{"compound": "Ru", "space_group": "P63/mmc", "system": "free-standing 1.07 nm thick (0001) film, 5 atomic layers", "method": "RPBE on rescaled r2SCAN geometries", "remark": "this method missed its lab check on elements' work functions", "workfunction ϕ [eV]": 4.74}
{"compound": "an adlayer of atomic N on Ni/Si-terminated NiSi(010) (axes b < a < c)", "system": "1.16 nm² cell", "method": "rev-vdW-DF2", "remark": "the surface itself rearranges", "φ (coverage 8.7 nm⁻²) [eV]": 5.09, "average Bader charge per adsorbate at a coverage of 8.7 nm⁻² [e]": -1.90, "φ (coverage 10.4 nm⁻²) [eV]": 5.21, "average Bader charge per adsorbate at a coverage of 10.4 nm⁻² [e]": -1.94, "φ (coverage 12.1 nm⁻²) [eV]": 5.36, "average Bader charge per adsorbate at a coverage of 12.1 nm⁻² [e]": -1.91}